Computed values

Compound & Space group & Case & Theory & Remark & Highest-frequency Γ mode without LO–TO splitting [cm^-1] \\
\hline
Ta2Ti4C3N3 & P3m1 & - & GGA-PBEsol & without LO-TO splitting & 749 \\
CdZnLa$_2$Cs$_2$Se$_6$ & Amm2, No. 38 & - & r²SCAN & without LO-TO splitting & 228 \\
intermetallic HfZrMoIr & P4mm, No. 99 & - & MACE-MPA-0 (machine-learned potential) & without LO-TO splitting & 176 \\
strontium palladium arsenide SrPdAs & P6$_3$/mmc, No. 194 & in the unit cell of SrPdP & HSE & without LO-TO splitting & 281 \\
ordered Ge$_{0.75}$Si$_{0.25}$ & Pmma, No. 51 & under biaxial strain of +3% in the (010) plane & PET-MAD-S 1.6 (machine-learned potential) & without LO-TO splitting & 379 \\
Ba2Ga & I4/mmm & - & PET-MAD-S 1.6 (machine-learned potential) & without LO-TO splitting & 109 \\
calcium indium gallium oxide Ca$_6$InGaO$_2$ & Fm$\bar{3}$m, No. 225 & under an applied pressure of 1 GPa & MACE-MPA-0 (machine-learned potential) & without LO-TO splitting & 305 \\
SnCd$_4$GeO$_8$ & C2/m, No. 12 & under biaxial strain of +1% in the (010) plane & r²SCAN & without LO-TO splitting & 630 \\
Zn$_5$CdSSe$_5$ & Pm, No. 6 & in the unit cell of MgZn$_5$SSe$_5$ & r²SCAN & without LO-TO splitting & 306 \\
CdSn3O4 & Amm2 & - & HSE06+D3(BJ) & without LO-TO splitting & 554 \\
K3Au2I & P4/mmm & - & r²SCAN & without LO-TO splitting & 140 \\
NbRuBi & F-43m & - & PET-OMat-S+D3(BJ) (machine-learned potential) & without LO-TO splitting & 214 \\
Al$_2$In$_2$P$_3$As & P$\bar{4}$m2, No. 115 & - & HSE & without LO-TO splitting & 425 \\
PdAlSn & F-43m & - & GGA-PBEsol & without LO-TO splitting & 213 \\
intermetallic YCuIn & C2/m, No. 12 & - & GGA-PBEsol & without LO-TO splitting & 196 \\
ordered In$_{0.75}$Ga$_{0.25}$Se & R3m, No. 160 & [11$\bar{2}$0] axis strained by +1.6%, remaining dimensions unchanged & r²SCAN+D3(BJ) & without LO-TO splitting & 259 \\
ordered W$_{0.25}$Mo$_{0.75}$Se$_2$ & P$\bar{6}$m2, No. 187 & +1.5% uniaxial deformation along [11$\bar{2}$0] & r²SCAN+D3(BJ) & without LO-TO splitting & 355 \\
intermetallic Au$_3$Sn$_2$In & P$\bar{6}$m2, No. 187 & - & HISS & without LO-TO splitting & 144 \\
NiPdGe$_2$Si$_2$ & R$\bar{3}$m, No. 166 & - & r²SCAN & without LO-TO splitting & 281 \\
cesium potassium cobalt selenide Cs$_2$KCo$_3$Se$_6$ & C2/m, No. 12 & under biaxial strain of -2.4% in the (100) plane & r²SCAN & without LO-TO splitting & 275 \\
NaLa2TaO6 & P21/c & +0.75% shear strain between [010] and [100] & GGA-PBEsol & without LO-TO splitting & 725 \\
Zr2SSeTe2 & P3m1 & under uniaxial strain of -0.5% in the [11-20] direction & r²SCAN+D3(BJ) & without LO-TO splitting & 292 \\
In$_4$As$_2$PSb & I$\bar{4}$, No. 82 & under biaxial strain of -1% in the (001) plane & GFN1-xTB (tight binding) & without LO-TO splitting & 319 \\
potassium lithium oxide KLiO & Cmce, No. 64 & [100], [010] shear strain component = +1.5% & r²SCAN & without LO-TO splitting & 677 \\